First-principles data

When the etch step *NH + HBr(g) → Br (on 1 Si) + *NH-H (HBr splitting its H-Br bond; once the site has reacted with 1 HBr) on bare β-Si3N4(0001) (1.50 nm² cell) is calculated with r2SCAN+rVV10 (remark: the surface is metastable, as it has a lower form; charges from the smooth valence density), the Bader charge on the reacting Si in the TS is 2.94 e, the Bader charge on the reacting N in the TS is -1.97 e, the Bader charge on the reacting Br in the TS is -0.23 e and the Bader charge on the reacting H in the TS is 0.26 e.

We ran r2SCAN+rVV10 on the reaction OH* + OctSH → C8H17S* + H2O (OctSH = 1-octanethiol) on amorphous SiO2 with 4.1 OH per 100 Å² of surface (2.90 nm² periodic slab model) (remark: one patch of a glass that a learned potential made; the slab has a lower form) and found that its Bader charge on the reacting Si atom in the transition state is 3.26 e, its Bader charge on the reacting O atom in the transition state is -1.27 e, its Bader charge on the reacting S atom in the transition state is -0.56 e and its Bader charge on the reacting H atom in the transition state is 0.38 e.